formula; space group; case; theory; remark; quadrupole coupling constant e²qQ/h of ⁷⁵As [MHz]
zinc-blende GaAs; F-43m; B on Ga's site next to a vacancy of Ga, charge 0, spin 3/2, about Cs symmetry, nucleus: As with 4 Ga at 2.45 to 2.47 Å, 8.35 Å from the atom with the most spin; r²SCAN on HSE06 geometries; "the ground state is unsure; rough, as it's sensitive to the k-mesh"; 17.1